Computed values

With linear response in r2SCAN, we obtain for Nb₃MoSe₈ [Pm] an EPC constant λ of 2.06.
With linear response in r2SCAN, we obtain for CuNb₂CS₂ [P3m1] an EPC constant λ of 0.61.
Calculations on Pt [Fm-3m] with linear response in r2SCAN yield an EPC constant λ of 0.61. When it is measured, the electron–phonon coupling constant is 0.6 (empirical, from tunnelling, Tc and specific heat).
With linear response in r2SCAN, we obtain for Li₂Ni₇Ga₃ [Fmmm] an EPC constant λ of 0.16.
With linear response in r2SCAN, we obtain for TiZnGa₂ [P4/mmm] an EPC constant λ of 0.18.
Calculations on TbGa₃ [P6₃/mmc] with linear response in r2SCAN yield an EPC constant λ of 0.35.
Calculations on LuPt₂B [P6₂22] with linear response in r2SCAN yield an EPC constant λ of 0.17.
Calculations on Ti₆C₅ [C2/m] with linear response in r2SCAN yield an EPC constant λ of 0.23.
With linear response in r2SCAN, we obtain for DyIr₂Si₂ [P4/nmm] an EPC constant λ of 0.61.
Calculations on NbNiAs₂ [Pnma] with linear response in r2SCAN yield an EPC constant λ of 0.30.
With linear response in r2SCAN, we obtain for BaSi [Cmcm] an EPC constant λ of 0.16.
Calculations on Sr₂Mg₁₆In [R3m] with linear response in r2SCAN yield an EPC constant λ of 0.26.
Calculations on Zr₂B₃ [Cmcm] with linear response in r2SCAN yield an EPC constant λ of 0.33.
With linear response in PBEsol, we obtain for NiZnGa [P4₂/mmc] an EPC constant λ of 0.26.
With linear response in PBEsol, we obtain for PrSi [Pnma] an EPC constant λ of 0.39.
Calculations on SrCa₃Cu [P2₁/m] with linear response in PBEsol yield an EPC constant λ of 0.18.